Simulation summary

WRu3Ge4 in R3, neutral germanium on the tungsten site, calculated in a cell of 32 atoms by DFT-HSE06 -> mean density of states in a window of roughly ±0.4 eV centred on EF 0.359 states/eV per atom
Ag5Cd in C2/m by r²SCAN-L -> mean density of states in a window of roughly ±0.4 eV centred on EF 0.278 states/eV per atom
TiRh5As in P4/mmm, ruthenium-on-rhodium substitution (11-fold site), 1 in every 20 substituted by r²SCAN+SOC (remark: doubtful: the average over energy may be far from the value at the Fermi level itself, and can even change the other way) -> mean density of states in a window of roughly ±0.4 eV centred on EF 0.783 states/eV per atom
Ta3Mo2Cr3N4 in P4mm, neutral tantalum monovacancy (site 3 of 3), calculated in a cell of 48 atoms by DFT-PBEsol -> mean density of states in a window of roughly ±0.4 eV centred on EF 0.468 states/eV per atom, spin polarization around the Fermi energy 5.70 %, net μ_spin per cell 7.332 μB, highest spin magnetic moment among all atomic sites 1.752 μB
WP4 in C2/c by DFT-HSE06 -> mean density of states in a window of roughly ±0.4 eV centred on EF 0.066 states/eV per atom
SrCa2ZnN in P4/mmm, neutral zinc monovacancy, calculated in a cell of 30 atoms by HISS -> mean density of states in a window of roughly ±0.4 eV centred on EF 0.519 states/eV per atom
Ni6GaAl5 in Cmmm, neutral gallium on the nickel site (next to 6 Al and 2 Ga), calculated in a cell of 36 atoms by DFT-r2SCAN -> mean density of states in a window of roughly ±0.4 eV centred on EF 0.371 states/eV per atom
La2Ir3AgSb4 in C222, tin-on-antimony substitution (site 3 of 3), 1 in every 12 substituted by HISS -> mean density of states in a window of roughly ±0.4 eV centred on EF 0.349 states/eV per atom
HfTi4Mo3Si8 in Pmm2 by DFT (LDA) -> mean density of states in a window of roughly ±0.4 eV centred on EF 0.574 states/eV per atom
Sc5Ge3 in P6_3/mcm, niobium-on-scandium substitution (8-fold site), with 10% niobium by HSEsol -> mean density of states in a window of roughly ±0.4 eV centred on EF 0.421 states/eV per atom
PdNb2Se6 in C2/m, arsenic-on-selenium substitution (site 2 of 3), 1 in every 30 substituted by rVV10 -> mean density of states in a window of roughly ±0.4 eV centred on EF 0.291 states/eV per atom
α-tungsten monocarbide, cadmium-on-tungsten substitution, 1 in every 18 substituted by r²SCAN+D3(BJ) -> mean density of states in a window of roughly ±0.4 eV centred on EF 0.195 states/eV per atom
Ba2In7Al in P-4m2, neutral barium monovacancy, calculated in a cell of 30 atoms by SOGGA11 -> mean density of states in a window of roughly ±0.4 eV centred on EF 0.312 states/eV per atom
Sc2Zr3N4 in P-3m1, bismuth-on-scandium substitution, 1 in every 8 substituted by DFT-r2SCAN -> mean density of states in a window of roughly ±0.4 eV centred on EF 0.337 states/eV per atom
ZrTi2Al5 in I4/mmm, germanium-on-aluminum substitution (next to 8 Al and 4 Zr), 1 in every 25 substituted by DFT-PBEsol -> mean density of states in a window of roughly ±0.4 eV centred on EF 0.527 states/eV per atom
SrRhPF in P4/nmm by r²SCAN+SOC -> mean density of states in a window of roughly ±0.4 eV centred on EF 0.422 states/eV per atom
L12 PdCu3 in Pm-3m, Au substituting for Cu, 8.33% Au by r²SCAN+SOC -> mean density of states in a window of roughly ±0.4 eV centred on EF 0.337 states/eV per atom
cubic Laves phase NbCr2 by rSCAN -> mean density of states in a window of roughly ±0.4 eV centred on EF 1.057 states/eV per atom
Ba7Ca in Fm-3m, hafnium-on-calcium substitution, 1 in every 4 substituted by DFT-HSE06 (remark: doubtful: a missing or small moment may come from starting with too little spin, or none) -> mean density of states in a window of roughly ±0.4 eV centred on EF 1.475 states/eV per atom
MgLaAg in P-62m by DFT-PBEsol -> mean density of states in a window of roughly ±0.4 eV centred on EF 0.963 states/eV per atom
Rh4CuZnGa2 in P4/mmm by HSE12 -> mean density of states in a window of roughly ±0.4 eV centred on EF 0.307 states/eV per atom
Zr5Te6 in P-3m1, phosphorus-on-tellurium substitution (site 3 of 3), 1 in every 18 substituted by DFT-PBEsol -> mean density of states in a window of roughly ±0.4 eV centred on EF 0.584 states/eV per atom
Pd5CdP in P4/mmm, arsenic-on-phosphorus substitution, 1 in every 4 substituted by DFT-r2SCAN -> mean density of states in a window of roughly ±0.4 eV centred on EF 0.371 states/eV per atom
NbSe2 in P63/mmc by HISS -> mean density of states in a window of roughly ±0.4 eV centred on EF 0.504 states/eV per atom